Simulation summary

Q: What does r2SCAN give for H in an interstitial position paired with H in an interstitial position in cadmium(II) telluride (charge 0, D2d symmetry, local vibrational mode: the 3rd highest of 5, mainly a rattling of the whole H2 molecule)?
A: The deuterium isotope shift of the vibrational frequency in the harmonic approximation (both defect H atoms replaced by D) is -126.9 cm⁻¹ and the ν(H)/ν(D) (harmonic, H → D at both defect H atoms) is 1.407.